Computed values

rev-vdW-DF2 run on *CH2CO → *CHCO + *H over Rh(111) finished: TS C···H distance (bond cleavage) = 1.54 angstrom, transition-state imaginary-mode wavenumber with immobile slab atoms, sign dropped = 798 cm⁻¹, net Bader charge of the adsorbate at the transition state = -0.27 e, ZPE correction to the forward barrier = -0.14 eV
rev-vdW-DF2 run on CCHCHC(CH)CHC* + O* -> CCHCHC(C)CHC* + OH* on Ru (0001) finished: TS C···H distance (bond cleavage) = 1.57 angstrom, H-O bond length in the transition state (forming bond) = 1.30 angstrom, transition-state imaginary-mode wavenumber with immobile slab atoms, sign dropped = 1624 cm⁻¹, net Bader charge of the adsorbate at the transition state = -2.25 e, ZPE correction to the forward barrier = -0.13 eV
rev-vdW-DF2 run on *N(CH3)2 → *CH3NCH2 + *H over Mo(321) finished: TS C···H distance (bond cleavage) = 1.56 angstrom, transition-state imaginary-mode wavenumber with immobile slab atoms, sign dropped = 912 cm⁻¹, net Bader charge of the adsorbate at the transition state = -0.61 e, ZPE correction to the forward barrier = -0.14 eV
rev-vdW-DF2 run on Ir(111): cyclo[CH(O)CHCHCHCHCH]* → cyclo[CCHCH(O)CHCHCH]* + H* finished: TS C···H distance (bond cleavage) = 1.58 angstrom, transition-state imaginary-mode wavenumber with immobile slab atoms, sign dropped = 914 cm⁻¹, net Bader charge of the adsorbate at the transition state = -0.56 e, ZPE correction to the forward barrier = -0.19 eV
rev-vdW-DF2 run on Ti(C2H5)F3(ads) → Ti(C2H4)F3(ads) + H(ads) on Al-terminated Al3Ti(110) (remark: the barrier may be too low, as DFT didn't follow the whole path) finished: TS C···H distance (bond cleavage) = 1.55 angstrom, transition-state imaginary-mode wavenumber with immobile slab atoms, sign dropped = 560 cm⁻¹, net Bader charge of the adsorbate at the transition state = -1.66 e, ZPE correction to the forward barrier = -0.12 eV
rev-vdW-DF2 run on *HCO → *CO + *H on the Al/Sc-terminated Al3Sc(111) facet finished: TS C···H distance (bond cleavage) = 1.43 angstrom, transition-state imaginary-mode wavenumber with immobile slab atoms, sign dropped = 613 cm⁻¹, net Bader charge of the adsorbate at the transition state = -0.90 e, ZPE correction to the forward barrier = -0.15 eV
rev-vdW-DF2 run on the reaction CH3CO* + O* → CH2CO* + OH* on Ni(111) (remark: the barrier may be too low, as DFT didn't follow the whole path) finished: TS C···H distance (bond cleavage) = 1.63 angstrom, H-O bond length in the transition state (forming bond) = 1.10 angstrom, transition-state imaginary-mode wavenumber with immobile slab atoms, sign dropped = 381 cm⁻¹, net Bader charge of the adsorbate at the transition state = -1.08 e, ZPE correction to the forward barrier = -0.11 eV
rev-vdW-DF2 run on the reaction CHNH2* → CNH2* + H* on N-terminated ε-TaN(10-11) finished: TS C···H distance (bond cleavage) = 1.54 angstrom, transition-state imaginary-mode wavenumber with immobile slab atoms, sign dropped = 833 cm⁻¹, net Bader charge of the adsorbate at the transition state = -1.10 e, ZPE correction to the forward barrier = -0.15 eV
rev-vdW-DF2 run on the reaction cyclo[C(CH2)CHCHCHCH]* → cyclo[C(CH2)CCHCHCH]* + H* on Sc/Si-terminated ScSi(010) (axes c < a < b) finished: TS C···H distance (bond cleavage) = 1.57 angstrom, transition-state imaginary-mode wavenumber with immobile slab atoms, sign dropped = 1149 cm⁻¹, net Bader charge of the adsorbate at the transition state = -1.79 e, ZPE correction to the forward barrier = -0.19 eV
rev-vdW-DF2 run on elementary step cyclo[CH(CH3)CH2CH2CH2CH2]* → cyclo[C(CH3)CH2CH2CH2CH2]* + H* over Si-terminated PtSi(011) (lattice parameters b < a < c) (remark: further bonds break past the saddle) finished: TS C···H distance (bond cleavage) = 1.96 angstrom, transition-state imaginary-mode wavenumber with immobile slab atoms, sign dropped = 187 cm⁻¹, net Bader charge of the adsorbate at the transition state = -0.28 e, ZPE correction to the forward barrier = -0.22 eV